Calculated properties

| Formula | System | Method | Remark | Result |
|---|---|---|---|---|
| interstitial N2 molecule in 3:2:1 amorphous In-Ga-Zn oxide (ratio In:Ga:Zn) | void-adjacent site where it sits as molecular N2 in charge state 0, one N bonded to Zn at 2.43 Å and the other to no metal, E_F at the CBM, relative to N2 gas | r²SCAN | a learned potential made the glass; not checked against measurements; without dispersion; one site in one model | formation energy (charge 0) 1.21 eV |
| self-trapped holes (a peroxide at charge +2) in amorphous InGaZnO4 | on atoms within a few Å of an O site at the top of the valence band, originally bonded to Ga at 1.79 Å, Zn at 1.90 Å, Zn at 2.05 Å, Fermi level at the conduction band minimum, against the perfect film | r²SCAN | a learned potential made the glass; not checked against measurements, and a related check on crystals missed; a single hole may be bound too weakly; one site in one model; the holes would rather be in the valence band | formation energy (charge +1) 1.33 eV |